Relaxed structures from a DFT study of interstitial Mn in InAlP2 (P-4m2)

They can include metastable forms and reference structures, such as a clean host or a free molecule. Learned potentials proposed many of the starting structures, and made any amorphous part.

A periodic cell (Al12In12MnP24, charge +3, atomic moments summing to 3.7 μB), relaxed in r2SCAN:
49
Lattice="-4.0164 -8.0328 -5.6938 4.0164 -8.0328 5.6938 -8.0328 4.0164 5.6938" pbc="T T T"
Mn -4.018 -8.027 -2.86
Al -6.103 -5.96 -2.846
P -2.04 -12.073 -1.554
P -6.02 -8.046 -1.541
P -2.019 -8.02 -1.533
P -6.019 -4.014 -1.53
P -2.028 -3.989 -1.549
In -8.022 -4.009 0.016
In -4.021 -4.021 0.012
In -4.023 -8.035 0.169
P -7.999 -2 1.542
P -4.033 -2.009 1.535
P 0.007 -14.068 1.561
P -4.013 -10.086 1.574
P -0.018 -10.069 1.575
P -8.001 -6.014 1.556
P -4.022 -5.99 1.585
P -0.021 -5.987 1.57
P -0.01 -1.996 1.558
Al -6.023 -10.046 2.845
Al -9.969 -6.078 2.84
Al -2.091 -2.085 2.849
Al -9.95 -1.934 2.833
Al -2.024 -10.051 2.874
Al -6.022 -6.024 2.878
Al -2.027 -6.033 2.872
Al -6.015 -2.016 2.851
P -5.968 -12.057 4.116
P -5.991 -8.05 4.135
P -2.005 -8.042 4.132
P 1.952 -8.033 4.098
P -6.032 -4.013 4.146
P -5.977 0.011 4.117
P -2.022 -4.037 4.159
In -8.02 -7.938 5.579
In -8.008 -0.075 5.583
In -3.993 -8.022 5.695
In -0.019 -8.044 5.687
In -7.963 -4.01 5.745
In -4.029 -4.03 5.704
In -0.021 -4.021 5.692
In -4.074 -0.012 5.766
P -4.007 -6.028 7.243
P -0.009 -6.036 7.216
P -4.006 -2.028 7.252
Al -6.002 -6.027 8.51
Al -2 -6.023 8.515
Al -6.016 -2.009 8.51
In -4.017 -4.009 11.176

A periodic cell (Al12In12MnP24, charge +1, atomic moments summing to 3.8 μB), relaxed in r2SCAN with forces of up to 0.13 eV/Å left:
49
Lattice="-4.0164 -8.0328 -5.6938 4.0164 -8.0328 5.6938 -8.0328 4.0164 5.6938" pbc="T T T"
Al -6.026 -6.038 -2.857
Al -2.022 -10.036 -2.845
Al -2.007 -6.031 -2.793
P -2.039 -12.048 -1.564
P -6.014 -8.035 -1.565
P -5.975 -4.028 -1.578
P -2.012 -8.043 -1.544
P -1.998 -4.018 -1.546
In -0.074 -11.945 -0.008
In -4.022 -8.031 0.009
In 0.001 -8.015 0.003
In -7.927 -4.142 -0.006
In -3.996 -4.025 0.018
In -0.07 -0.112 -0.011
P 0.036 -14.062 1.513
P -8.054 -2.016 1.504
P -4.024 -2.008 1.545
P -4.008 -10.039 1.557
P -0.011 -10.008 1.572
P -8.036 -6.075 1.575
P -4.015 -6.031 1.565
P -0.001 -6.024 1.556
P -0.015 -2.045 1.568
Al -6.018 -10.033 2.812
Al -6.017 -6.011 2.85
Al -2.004 -6.014 2.848
Al -6.015 -2.01 2.845
Al -2.019 -10.033 2.859
Al 1.994 -10.049 2.858
Al -2.027 -2.017 2.857
P -1.988 -8.021 4.138
P 1.985 -8.031 4.131
P -6.04 -4.011 4.134
P -2.025 -4.018 4.147
P -6.029 -0.001 4.128
P -6.008 -12.039 4.157
P -6.017 -8.037 4.151
Mn -6.004 -10.045 5.679
In 0 -8.027 5.711
In -3.938 -7.91 5.704
In -4.029 -3.993 5.688
In -0.022 -4.008 5.697
In -8.018 -0.019 5.693
In -4.011 -0.019 5.674
P 0.003 -6.011 7.248
P -4.023 -5.971 7.281
P -4.02 -2.002 7.252
Al -1.997 -6.029 8.546
Al -6.026 -2.006 8.534

A periodic cell (Al12In12MnP24, charge -1, atomic moments summing to 2.4 μB), relaxed in r2SCAN with forces of up to 0.13 eV/Å left:
49
Lattice="-4.0164 -8.0328 -5.6938 4.0164 -8.0328 5.6938 -8.0328 4.0164 5.6938" pbc="T T T"
Mn -3.611 -8.057 -3.261
Al -6.044 -5.964 -2.853
P -1.996 -12.01 -1.609
P -5.908 -8.033 -1.613
P -2.004 -4.056 -1.594
P -2.003 -8.026 -1.473
P -6.041 -4 -1.509
In -3.973 -12.04 -0.025
In -7.946 -8.026 -0.025
In -8.069 -4.005 0.033
In -3.984 -4.011 -0.02
In -3.959 -8.01 0.096
P -0.005 -10.069 1.541
P -7.978 -6.029 1.545
P 0.008 -6.005 1.539
P -4.015 -2.006 1.54
P -0.062 -13.952 1.571
P -4.003 -10.061 1.562
P -3.999 -5.975 1.588
P -0.063 -2.151 1.577
P -8.012 -1.995 1.559
Al 1.994 -10.071 2.838
Al -6.009 -10.045 2.828
Al -10.021 -5.963 2.777
Al -10.043 -2.071 2.789
Al -2.022 -2.068 2.837
Al -6.004 -2.004 2.831
Al -1.995 -10.059 2.853
Al -5.999 -6.013 2.856
Al -1.981 -6.006 2.853
P -5.979 -12.064 4.064
P -5.987 -8.039 4.125
P -1.978 -8.032 4.125
P 2.018 -8.034 4.088
P -6.014 -4.007 4.145
P -5.957 0.002 4.115
P -2.013 -4.029 4.183
In -8.028 -8.033 5.629
In -8.006 -0.017 5.615
In -3.98 -8.038 5.686
In 0.042 -8.037 5.678
In -8.004 -4.02 5.715
In -4.018 -4.028 5.714
P -4.027 -6.039 7.247
P 0.003 -6.025 7.215
P -4 -2 7.235
Al -1.996 -6.04 8.493
Al -6.02 -1.983 8.518
In -3.961 -4.044 11.273

A periodic cell (Al12In12MnP24, charge +5, atomic moments summing to 2.3 μB), relaxed in r2SCAN with forces of up to 0.13 eV/Å left:
49
Lattice="-4.0164 -8.0328 -5.6938 4.0164 -8.0328 5.6938 -8.0328 4.0164 5.6938" pbc="T T T"
Mn -4.008 -8.017 -2.855
Al -6.134 -5.893 -2.874
P -2.051 -12.076 -1.559
P -5.938 -8.018 -1.644
P -2.073 -8.013 -1.62
P -2.017 -3.96 -1.552
P -6.015 -3.984 -1.54
In -8.017 -3.977 0.006
In -4.017 -4.001 -0.003
In -4.014 -8.018 0.209
P -7.976 -5.984 1.535
P -7.98 -1.977 1.527
P -4.032 -1.987 1.507
P 0.019 -14.126 1.605
P -4.013 -10.082 1.554
P -0.026 -10.075 1.58
P -4.028 -5.96 1.576
P -0.028 -5.955 1.576
P 0.011 -1.913 1.602
Al -6.014 -10.033 2.833
Al -9.926 -6.111 2.832
Al -2.115 -2.109 2.825
Al -6 -1.999 2.832
Al -9.909 -1.884 2.821
Al -2.033 -10.027 2.867
Al -6.018 -6.025 2.878
Al -2.041 -6.018 2.868
P -5.952 -12.036 4.105
P -5.986 -8.052 4.13
P -2.011 -8.024 4.115
P 1.949 -8.022 4.086
P -6.058 -3.999 4.12
P -2.044 -4.026 4.149
P -5.938 0.045 4.077
In -8.021 -7.876 5.542
In -7.977 -0.123 5.531
In -3.985 -7.997 5.682
In -0.026 -8.019 5.662
In -4.044 -4.022 5.704
In -0.038 -4.003 5.676
In -7.9 -4.003 5.809
In -4.127 0.003 5.812
P -4.006 -6.014 7.231
P -0.014 -6.015 7.185
P -3.995 -2.023 7.239
Al -5.989 -6.006 8.496
Al -1.993 -5.977 8.486
Al -6.009 -2.002 8.504
In -4.01 -3.999 11.134

A periodic cell (Al12In12MnP24, charge +5, atomic moments summing to 3.6 μB), relaxed in r2SCAN with forces of up to 0.12 eV/Å left:
49
Lattice="-4.0164 -8.0328 -5.6938 4.0164 -8.0328 5.6938 -8.0328 4.0164 5.6938" pbc="T T T"
Mn -4.019 -8.018 -2.862
Al -6.081 -5.918 -2.855
P -2.047 -12.073 -1.569
P -5.983 -8.013 -1.564
P -2.051 -8.018 -1.586
P -2.009 -3.972 -1.561
P -6.005 -3.987 -1.527
In -8.018 -3.987 -0.017
In -4.001 -3.997 -0.009
In -3.988 -8.013 0.198
P -7.999 -5.996 1.537
P -7.986 -1.973 1.529
P -4.014 -1.987 1.537
P 0.017 -14.089 1.561
P -4.012 -10.079 1.572
P -0.031 -10.077 1.563
P -4.021 -5.954 1.591
P -0.031 -5.957 1.557
P 0.005 -1.952 1.555
Al -6.023 -10.038 2.824
Al -9.957 -6.09 2.833
Al -2.072 -2.069 2.843
Al -5.997 -1.988 2.833
Al -9.933 -1.91 2.831
Al -2.022 -10.035 2.869
Al -6.029 -6.02 2.856
Al -2.025 -6.007 2.863
P -5.963 -12.038 4.104
P -6.002 -8.042 4.117
P -1.998 -8.019 4.122
P 1.949 -8.026 4.076
P -6.069 -3.999 4.119
P -5.956 0.036 4.095
P -2.037 -4.015 4.157
In -3.996 -7.999 5.643
In -8.03 -7.931 5.564
In -7.985 -0.06 5.566
In -0.012 -8.023 5.662
In -4.051 -4.014 5.675
In -0.024 -4.008 5.675
In -4.056 0.002 5.744
In -7.942 -4.002 5.793
P -4.009 -6.017 7.241
P 0.009 -6.02 7.216
P -4.013 -2.016 7.243
Al -6.017 -6.017 8.502
Al -1.982 -5.994 8.495
Al -6.032 -2.003 8.503
In -4.023 -3.994 11.139

A periodic cell (Al12In12MnP24, atomic moments summing to 3 μB), relaxed in r2SCAN with forces of up to 0.16 eV/Å left:
49
Lattice="-4.0164 -8.0328 -5.6938 4.0164 -8.0328 5.6938 -8.0328 4.0164 5.6938" pbc="T T T"
Mn -3.961 -8.048 -3.299
Al -6.024 -5.974 -2.831
P -1.991 -12.073 -1.567
P -5.95 -8.03 -1.577
P -2.028 -8.031 -1.576
P -1.99 -3.994 -1.559
P -6.022 -3.997 -1.51
In -3.99 -12.058 -0.011
In -7.983 -8.029 0.008
In 0 -8.03 0.015
In -8.038 -4.004 0.022
In -3.985 -4.005 0
In -3.982 -8.023 0.075
P -0.001 -10.072 1.514
P 0.004 -5.995 1.52
P 0.017 -13.904 1.619
P -3.984 -10.067 1.551
P -7.994 -6.018 1.556
P -3.986 -5.989 1.57
P 0.016 -2.18 1.63
P -8.006 -1.995 1.558
P -3.989 -2.003 1.551
Al -1.981 -10.058 2.85
Al -5.995 -10.049 2.822
Al -9.996 -6.057 2.843
Al -5.992 -6.009 2.848
Al -10.001 -1.968 2.843
Al -5.992 -2.013 2.836
Al -1.978 -6.013 2.852
Al -2.008 -2.058 2.862
P -5.976 -12.056 4.093
P -5.968 -8.038 4.105
P -1.969 -8.037 4.121
P 1.984 -8.037 4.054
P -6.026 -4.011 4.147
P -5.951 0.005 4.11
P -2.009 -4.035 4.174
In -7.996 -8.03 5.603
In -7.983 -0.011 5.602
In -3.973 -8.04 5.677
In 0.04 -8.038 5.685
In -4.019 -4.033 5.701
P -4.001 -6.042 7.237
P 0.032 -6.031 7.229
P -3.99 -2.014 7.233
Al -6.024 -6.043 8.492
Al -1.975 -6.029 8.503
Al -6.018 -1.998 8.493
In -4.016 -4.025 11.224

A periodic cell (Al12In12MnP24, atomic moments summing to 4.1 μB), relaxed in r2SCAN with forces of up to 0.14 eV/Å left:
49
Lattice="-4.0164 -8.0328 -5.6938 4.0164 -8.0328 5.6938 -8.0328 4.0164 5.6938" pbc="T T T"
Al -6.037 -6.037 -2.866
Al -2.018 -10.037 -2.843
Al -2.001 -6.03 -2.808
P -2.047 -12.047 -1.565
P -6.019 -8.031 -1.567
P -5.972 -4.032 -1.587
P -1.991 -4.02 -1.552
P -2.012 -8.04 -1.548
In -0.082 -11.945 -0.006
In -4.025 -8.031 0.007
In 0.002 -8.013 0.003
In -7.912 -4.149 -0.002
In -3.997 -4.028 0.01
In -0.07 -0.117 -0.011
P 0.032 -14.064 1.508
P -8.042 -2.013 1.495
P -4.011 -2.01 1.54
P -4.013 -10.04 1.561
P -0.011 -10.005 1.575
P -8.031 -6.076 1.584
P -4.02 -6.03 1.563
P -0.001 -6.02 1.558
P -0.011 -2.047 1.574
Al -6.019 -10.035 2.832
Al -2.009 -6.014 2.845
Al -6.003 -2.01 2.834
Al -2.02 -10.036 2.853
Al 1.998 -10.048 2.858
Al -6.019 -6.003 2.858
Al -2.023 -2.016 2.857
P -1.989 -8.021 4.13
P 1.985 -8.032 4.129
P -6.04 -4.002 4.131
P -2.035 -4.018 4.147
P -6.024 -0.011 4.125
P -6.005 -12.048 4.167
P -6.022 -8.03 4.161
Mn -6.001 -10.047 5.679
In -0.005 -8.026 5.706
In -3.933 -7.903 5.706
In -4.04 -3.99 5.695
In -0.031 -4.011 5.697
In -8.01 -0.016 5.691
In -4.012 -0.019 5.681
P -0.011 -6.013 7.247
P -4.022 -5.969 7.286
P -4.017 -2.003 7.263
Al -6.026 -2.006 8.537
Al -2.001 -6.038 8.553

A periodic cell (Al12In12MnP24, charge +2, atomic moments summing to 4.3 μB), relaxed in r2SCAN:
49
Lattice="-4.0164 -8.0328 -5.6938 4.0164 -8.0328 5.6938 -8.0328 4.0164 5.6938" pbc="T T T"
Mn -4.015 -8.027 -2.852
Al -6.092 -5.961 -2.847
P -2.021 -12.076 -1.554
P -2.016 -3.994 -1.55
P -6.043 -8.035 -1.544
P -1.986 -8.031 -1.542
P -6.023 -4.005 -1.534
In -8.028 -4.008 0.008
In -4.016 -4.016 0.005
In -4.015 -8.031 0.14
P -0.002 -14.038 1.538
P -8.007 -6.015 1.55
P -8.01 -1.999 1.54
P -4.033 -2.007 1.538
P -0.002 -2.026 1.537
P -4.013 -10.078 1.568
P -0.015 -10.057 1.56
P -4.018 -5.991 1.58
P -0.014 -6.008 1.56
Al -6.022 -10.042 2.845
Al -9.981 -6.085 2.845
Al -2.075 -2.075 2.847
Al -6.021 -2.014 2.848
Al -9.972 -1.946 2.838
Al -2.013 -10.042 2.864
Al -6.022 -6.029 2.869
Al -2.013 -6.029 2.865
P -5.985 -12.054 4.118
P -6.003 -8.045 4.135
P -2.007 -8.036 4.134
P 1.969 -8.039 4.105
P -6.029 -4.016 4.137
P -5.996 0.008 4.118
P -2.022 -4.033 4.157
In -8.02 -7.962 5.625
In -8.014 -0.071 5.623
In -4 -8.023 5.691
In -0.011 -8.039 5.685
In -4.029 -4.028 5.7
In -0.01 -4.021 5.688
In -7.954 -4.017 5.757
In -4.08 -0.011 5.758
P -4.013 -6.028 7.244
P -0.011 -6.03 7.219
P -4.009 -2.026 7.251
Al -6.016 -6.028 8.514
Al -2.004 -6.02 8.518
Al -6.022 -2.014 8.521
In -4.019 -4.016 11.236

A periodic cell (Al12In12MnP24, charge +4, atomic moments summing to 3.1 μB), relaxed in r2SCAN with forces of up to 0.14 eV/Å left:
49
Lattice="-4.0164 -8.0328 -5.6938 4.0164 -8.0328 5.6938 -8.0328 4.0164 5.6938" pbc="T T T"
Mn -4.027 -8.036 -2.85
Al -6.096 -5.933 -2.85
P -2.055 -12.085 -1.557
P -5.993 -8.028 -1.562
P -2.057 -8.035 -1.57
P -2.021 -3.994 -1.552
P -6.013 -4.005 -1.523
In -8.02 -4.004 0.018
In -4.011 -4.014 0.011
In -8.08 -8.042 0.09
In -4 -8.029 0.216
P -7.987 -1.996 1.538
P -4.026 -2.002 1.532
P 0.011 -14.106 1.567
P -4.022 -10.093 1.576
P -0.033 -10.092 1.575
P -7.999 -6.009 1.553
P -4.028 -5.972 1.592
P -0.035 -5.975 1.567
P -0.002 -1.973 1.56
Al -6.03 -10.05 2.848
Al -9.959 -6.104 2.836
Al -2.089 -2.085 2.846
Al -6.004 -2.009 2.849
Al -9.93 -1.932 2.831
Al -2.032 -10.048 2.881
Al -6.031 -6.034 2.881
Al -2.035 -6.026 2.878
P -5.958 -12.058 4.114
P -5.993 -8.056 4.135
P -2.007 -8.036 4.129
P 1.943 -8.043 4.091
P -6.057 -4.014 4.137
P -5.955 0.018 4.106
P -2.04 -4.028 4.16
In -8.027 -7.944 5.569
In -7.989 -0.079 5.571
In -3.993 -8.018 5.692
In -0.022 -8.038 5.684
In -4.041 -4.028 5.722
In -0.031 -4.022 5.695
In -7.943 -4.019 5.794
P -4.01 -6.032 7.244
P -0.001 -6.034 7.213
P -4.015 -2.027 7.254
Al -6.006 -6.034 8.505
Al -1.992 -6.012 8.508
Al -6.027 -2.018 8.51
In -4.019 -4.012 11.146

A periodic cell (Al12In12MnP24, charge +1, atomic moments summing to 3.7 μB), relaxed in r2SCAN:
49
Lattice="-4.0164 -8.0328 -5.6938 4.0164 -8.0328 5.6938 -8.0328 4.0164 5.6938" pbc="T T T"
Al -6.029 -6.02 -2.877
P -1.962 -12.041 -1.587
P -6.06 -8.035 -1.605
P -1.974 -8.034 -1.584
P -6.045 -4.026 -1.583
P -1.983 -4.016 -1.585
In -4.021 -8.03 -0.135
In -4.01 -3.977 -0.091
In -0.02 -12.051 0.045
In -8.043 -4.015 -0.027
P 0.005 -14.071 1.55
P -4.027 -10.062 1.53
P 0.022 -10.02 1.539
P -8.043 -6.021 1.51
P -4.026 -5.993 1.522
P 0.019 -6.009 1.528
P -8.027 -2.031 1.54
P -4.025 -2.033 1.534
P 0.003 -2.009 1.534
Al -6.078 -10.086 2.827
Al -1.965 -10.07 2.826
Mn -4.005 -8.029 2.808
Al -10.034 -6.021 2.814
Al -6.077 -5.97 2.825
Al -1.964 -5.979 2.813
Al -10.034 -2.007 2.828
Al -6.022 -2.01 2.836
Al -2.006 -2.014 2.808
P -6.041 -12.053 4.135
P -6.042 -8.026 4.116
P -1.977 -8.025 4.121
P 1.994 -8.024 4.134
P -6.023 -4.004 4.135
P -2.017 -4.002 4.114
P -6.02 0.003 4.107
In 0.022 -4.039 5.603
In 0.036 -8.023 5.744
In 4.005 -8.035 5.684
In -8.023 -4.001 5.685
In -4.01 -4.01 5.673
In -8.015 0.011 5.672
In -4.026 -0.001 5.668
In -4.008 -8.024 5.777
P -4.014 -5.99 7.245
P -0.009 -5.982 7.231
P -4.03 -2.004 7.213
Al -6.019 -6.012 8.539
Al -2.008 -6.015 8.533
Al -6.017 -2.01 8.524

A periodic cell (Al12In12MnP24, atomic moments summing to 3.1 μB), relaxed in r2SCAN with forces of up to 0.17 eV/Å left:
49
Lattice="-4.0164 -8.0328 -5.6938 4.0164 -8.0328 5.6938 -8.0328 4.0164 5.6938" pbc="T T T"
Al -2.012 -10.079 -2.828
Al -6.041 -6.091 -2.819
Al -2.015 -6.075 -2.841
P -1.984 -12.097 -1.558
P -6.03 -4.07 -1.553
P -1.964 -4.062 -1.553
P -5.921 -8.1 -1.514
P -2.001 -8.074 -1.532
In 0.008 -12.106 0.017
In -3.994 -12.035 -0.03
In -7.979 -8.084 0.043
In 0.007 -8.083 0.017
In -8.032 -4.076 -0.007
In -3.996 -4.04 -0.034
In 0.006 -0.038 0.02
In -3.958 -8.029 0.086
In 0.014 -4.06 0.055
P -8.06 -2.063 1.534
P -0.018 -14.103 1.576
P -4.018 -10.08 1.574
P 0.001 -10.094 1.563
P -8.043 -6.062 1.562
P 0 -6.082 1.578
P -4.025 -5.998 1.586
P -4.033 -2.002 1.552
P 0.005 -2.04 1.569
Al -2.008 -10.106 2.847
Al -6.079 -2.079 2.84
Al -6.03 -10.085 2.856
Al -6.042 -6.056 2.86
Al -2.014 -6.057 2.862
Al -1.985 -2.053 2.885
Mn -3.991 -0.006 2.888
P -6.029 -12.086 4.149
P -6.034 -8.074 4.133
P -2.045 -8.087 4.111
P 2.041 -8.087 4.126
P -6.035 -4.055 4.149
P -6.042 -0.035 4.11
P -2.011 -4.061 4.151
In -0.011 -8.026 5.581
In -4.03 -8.088 5.689
In -4.023 -4.061 5.687
P -4.025 -6.072 7.22
P -0.029 -6.045 7.196
P -4.01 -2.067 7.247
Al -6.01 -6.08 8.531
Al -2.04 -6.023 8.522
Al -6.014 -2.057 8.543

A periodic cell (Al12In12MnP24, charge -1, atomic moments summing to 2.4 μB), relaxed in r2SCAN with forces of up to 0.16 eV/Å left:
49
Lattice="-4.0164 -8.0328 -5.6938 4.0164 -8.0328 5.6938 -8.0328 4.0164 5.6938" pbc="T T T"
Al -6.085 -6.069 -2.865
Al -2.022 -10.039 -2.824
P -2.043 -12.053 -1.572
P -2.017 -8.04 -1.554
P -6.13 -4.093 -1.642
P -1.896 -4.086 -1.607
P -6.018 -8.024 -1.516
In -4.007 -12.045 0.041
In -8.028 -8.02 0.024
In -4.006 -7.997 0.026
In -0.011 -7.96 0.001
In -7.994 -4.026 0.032
In -0.025 -3.956 0.071
In -4.023 -3.902 0.102
P 0.016 -10.014 1.462
P -8.001 -2.008 1.542
P 0 -13.949 1.588
P -3.968 -10.018 1.561
P -8.037 -6.026 1.595
P -4.01 -5.979 1.563
P -0.006 -5.993 1.589
P -0.016 -1.93 1.586
P -4.021 -1.931 1.661
Al -5.978 -10.046 2.841
Al -9.995 -2.036 2.844
Al -1.953 -10.008 2.899
Al 1.958 -10.009 2.916
Al -6.012 -6.01 2.86
Al -2.02 -5.99 2.882
Al 2.015 -6.017 2.855
Al -6.038 -1.975 2.903
Al -2.002 -1.982 2.91
Mn -0.001 -11.581 3.26
P -5.979 -8.033 4.118
P -5.999 -12.039 4.16
P -2.034 -7.992 4.151
P 2.02 -7.989 4.163
P -6.022 -4.001 4.16
P -2.004 -3.994 4.174
P -6.045 0.026 4.199
In -8.025 -7.967 5.597
In -8.014 -11.965 5.705
In -0.014 -8.074 5.661
In -4.016 -7.994 5.734
In -4.016 -4.013 5.726
P -0.045 -6.059 7.219
P -4.045 -6 7.296
P -4 -1.996 7.268
Al -2.02 -6.02 8.561

A periodic cell (Al12In12MnP24, charge -1, atomic moments summing to 2.6 μB), relaxed in r2SCAN with forces of up to 0.15 eV/Å left:
49
Lattice="-4.0164 -8.0328 -5.6938 4.0164 -8.0328 5.6938 -8.0328 4.0164 5.6938" pbc="T T T"
Al -2.049 -10.017 -2.849
Al -6.097 -6.014 -2.829
Al -2.06 -5.99 -2.844
P -2.054 -12.023 -1.556
P -6.09 -8.027 -1.555
P -2.056 -8.012 -1.556
P -2.091 -3.984 -1.554
P -6.126 -3.926 -1.602
In -0.052 -12.028 0.006
In -4.078 -8.086 -0.009
In -0.034 -7.999 -0.019
In -4.122 -4.048 -0.006
In -0.064 -3.99 -0.018
In -8.12 -3.993 0.06
P -0.026 -9.998 1.529
P -4.082 -6.058 1.543
P -0.055 -5.994 1.544
P -4.08 -2.012 1.533
P -0.06 -14.01 1.585
P -4.041 -10.089 1.589
P -8.067 -6.011 1.568
P -8.077 -1.961 1.57
P -0.052 -1.995 1.559
Al -2.019 -9.961 2.828
Al 1.967 -10.017 2.829
Al -2.072 -5.991 2.827
Al 1.961 -5.988 2.834
Al -2.075 -1.978 2.828
Mn -4.294 -12.307 2.872
Al -6.099 -9.99 2.857
Al -6.064 -5.995 2.867
Al -6.07 -1.964 2.851
P -6.076 -7.988 4.15
P -2.094 -7.972 4.129
P 1.956 -8.01 4.11
P -6.057 -3.974 4.131
P -2.091 -3.983 4.108
P -6.089 0.043 4.123
P -6.147 -11.913 4.218
In -0.073 -8.089 5.627
In -0.087 -4.061 5.637
In -4.077 -7.994 5.71
In 3.895 -7.997 5.749
In -4.059 -3.984 5.713
In -4.088 0.044 5.674
P 0.023 -6.104 7.164
P -4.071 -1.96 7.232
P -4.052 -5.988 7.258
Al -2.038 -5.973 8.528

A periodic cell (Al12In12MnP24, charge -1, atomic moments summing to 2.6 μB), relaxed in r2SCAN with forces of up to 0.12 eV/Å left:
49
Lattice="-4.0164 -8.0328 -5.6938 4.0164 -8.0328 5.6938 -8.0328 4.0164 5.6938" pbc="T T T"
Al -6.036 -6.013 -2.881
P -1.974 -12.053 -1.606
P -6.045 -8.036 -1.614
P -2.001 -8.048 -1.575
P -6.048 -4.01 -1.599
P -1.991 -4.012 -1.591
In -4.039 -8.007 -0.07
In -4.024 -3.966 -0.086
In -8.017 -8.032 -0.018
In -8.029 -4.006 -0.02
P 0.003 -14.058 1.536
P -4.038 -10.077 1.502
P 0.002 -10.03 1.537
P -8.032 -6.019 1.519
P -4.037 -5.946 1.487
P -4.026 -2.013 1.534
P -0.006 -2.015 1.533
P -0.032 -6.032 1.556
P -8.025 -2.031 1.565
Al -6.007 -10.017 2.801
Al -2.024 -10.035 2.81
Mn -3.987 -8.017 2.769
Al -2.064 -6.08 2.841
Al -10.037 -6.023 2.81
Al -6.022 -5.996 2.796
Al -10.043 -2.02 2.836
Al -6.015 -2.017 2.85
Al -2.02 -2.034 2.82
P -6.025 -12.017 4.135
P -5.953 -8.005 4.146
P 2.012 -8.023 4.121
P -6.02 -4.019 4.136
P -2.02 -4.038 4.107
P -6.021 0.006 4.127
P -1.991 -8.076 4.171
In 0.024 -4.035 5.617
In -8.018 -8.025 5.683
In 0.025 -8.01 5.702
In -8.032 -4.006 5.682
In -4.002 -4.004 5.677
In -8.033 -0.017 5.687
In -3.978 -8.023 5.789
P -0.017 -5.99 7.237
P -4.013 -1.997 7.228
P -4.006 -5.984 7.259
Al -6.025 -6.008 8.523
Al -6.03 -2.015 8.501
Al -2.007 -5.997 8.554
In -4.012 -4.019 11.371

A periodic cell (Al12In12MnP24, atomic moments summing to 3.1 μB), relaxed in r2SCAN:
49
Lattice="-4.0164 -8.0328 -5.6938 4.0164 -8.0328 5.6938 -8.0328 4.0164 5.6938" pbc="T T T"
Al -6.031 -6.017 -2.879
Al -2.013 -6.035 -2.853
P -1.975 -12.049 -1.596
P -6.043 -8.031 -1.601
P -2.005 -8.046 -1.568
P -6.044 -4.017 -1.589
P -1.981 -4.015 -1.585
In -4.033 -8.016 -0.058
In -4.014 -3.971 -0.089
In 0.001 -12.041 0.002
In -8.029 -4.015 -0.016
P 0.004 -14.056 1.538
P -4.023 -10.089 1.531
P 0.017 -10.027 1.539
P -8.035 -6.025 1.524
P 0.006 -6.022 1.53
P -4.022 -5.942 1.511
P -4.027 -2.012 1.523
P -0.001 -2.009 1.531
P -8.032 -2.038 1.566
Al -6.043 -10.069 2.819
Al -1.993 -10.056 2.807
Mn -4.005 -8.02 2.782
Al -10.037 -6.023 2.816
Al -6.033 -5.994 2.804
Al -2.006 -6.007 2.792
Al -6.016 -2.021 2.842
Al -2.014 -2.011 2.809
P -6.028 -12.044 4.144
P -5.981 -8.029 4.139
P -2.038 -8.038 4.142
P 2.003 -8.019 4.124
P -6.023 -4.021 4.134
P -2.03 -4.013 4.1
P -6.012 -0.001 4.114
In 0.002 -4.026 5.599
In 0.01 -8.01 5.699
In -8.032 -4.012 5.679
In -4.011 -4.014 5.674
In -8.015 0.002 5.676
In -4.007 0 5.675
In -4.005 -8.03 5.805
P -0.009 -5.983 7.222
P -4.015 -2.005 7.22
P -4.007 -5.988 7.259
Al -6.018 -6.01 8.534
Al -1.998 -6.009 8.541
Al -6.017 -2.01 8.51
In -4.021 -4.014 11.375

A periodic cell (Al12In12MnP24, atomic moments summing to 3.1 μB), relaxed in r2SCAN:
49
Lattice="-4.0164 -8.0328 -5.6938 4.0164 -8.0328 5.6938 -8.0328 4.0164 5.6938" pbc="T T T"
Al -6.051 -6.036 -2.869
Al -2.025 -6.03 -2.862
P -2.037 -12.047 -1.551
P -6.066 -8.033 -1.575
P -1.998 -8.044 -1.583
P -6.059 -4.028 -1.582
P -2.019 -4.039 -1.553
In -4.034 -8.1 -0.084
In -0.019 -12.055 -0.001
In -8.039 -8.022 0.011
In -0.033 -8.046 0.027
In -4.047 -4.073 -0.044
In -8.036 -4.015 0.005
In -0.02 -4.022 0.006
P -0.021 -14.067 1.546
P -4.044 -10.047 1.542
P -4.032 -6.136 1.52
P -8.054 -2.005 1.544
P -0.005 -2.011 1.543
P -0.018 -10.055 1.562
P -8.037 -6.014 1.555
P -0.006 -6.023 1.556
P -4.044 -1.99 1.552
Al -2.036 -10.046 2.836
Al -10.047 -6.036 2.833
Al -6.026 -6.028 2.824
Al -2.027 -6.047 2.809
Mn -4.044 -4.045 2.805
Al -2.004 -1.985 2.821
Al 1.987 -10.058 2.858
Al -6.028 -10.019 2.87
Al 1.993 -6.02 2.858
Al -6.071 -1.974 2.851
P -6.023 -12.044 4.136
P -2.047 -8.039 4.121
P 2.012 -8.042 4.13
P -2.062 -4.008 4.147
P -6.04 -8.014 4.156
P -6.01 -3.989 4.18
P -6.038 0.004 4.166
In -0.021 -8.041 5.631
In -4.033 -8.028 5.695
In -0.015 -4.046 5.716
In -8.031 4.011 5.688
In -4.033 -4.001 5.828
P -0.034 -6.073 7.239
P -4.029 -6.052 7.278
P -4.021 -1.965 7.286
Al -2.019 -6.035 8.563
